DFT results

r2SCAN meta-GGA predicts that a (041) slab of orthorhombic ZrNi2Be3 [Cmmm, orthorhombic] (without spin polarization) has an E_surf of 2.43 J m-2. r2SCAN meta-GGA predicts that a (10-11) slab of palmierite-type Ba3Nb2O8 has an E_surf of 0.61 J m-2. r2SCAN meta-GGA predicts that a (110) slab of tetragonal ZnIn2SnP4 [I-42m, tetragonal] has an E_surf of 0.76 J m-2. r2SCAN meta-GGA gives a (01-12) slab of trigonal CsK2LuNb2O8 [P-3, trigonal] an E_surf of 0.48 J m-2. r2SCAN meta-GGA predicts that a (10-11) slab of hexagonal ZrTa2GaC2 [P63/mmc, hexagonal] has an E_surf of 2.30 J m-2. r2SCAN meta-GGA predicts that the (101) surface of FeB-type YPt [Pnma] has an E_surf of 1.31 J m-2. r2SCAN meta-GGA predicts that the (100) surface of MgZr3N [Pm-3m] has an E_surf of 1.63 J m-2. r2SCAN meta-GGA predicts that the (10-10) surface of Ta12Ni11B10 [P-6m2] (no spin) has an E_surf of 2.49 J m-2.